DFT results

r2SCAN run on Rb3As2 [C2/c, No. 15], (110)-oriented surface, 18.9 Å film finished: surface energy per unit area = 0.23 J m-2
r2SCAN run on RhTi [Cmcm, No. 63], (001)-oriented surface, 8.5 Å film finished: WF = 4.43 eV